First-principles data

| Crystal | Space group | System | Functional | Remark | Most stable charge state at the dislocation core with the Fermi level at mid-gap [e] | Equilibrium charge state q in the bulk for E_F = E_VBM + E_g/2 [e] | ε(0/-1) − E_VBM,bulk at the core [eV] | ε(-1/-2) − E_VBM,bulk at the core [eV] | Charge transition level ε(+1/0) in the bulk, relative to the VBM [eV] | Charge transition level ε(0/-1) in the bulk, relative to the VBM [eV] |
|---|---|---|---|---|---|---|---|---|---|---|
| hexagonal SiC | No. 186 | Mg_Si at the C-core 90° Shockley partial in the basal plane, 4H polytype, Burgers vector 1/3⟨1-100⟩, line along ⟨11-20⟩, glide plane (0001), core structure: glide set, with the double-period reconstruction, one defect per 12.3 Å of line | HSE06 on r2SCAN geometries | not checked against measurements | -1 | -2 | 1.24 | 1.63 | 0.32 | 0.68 |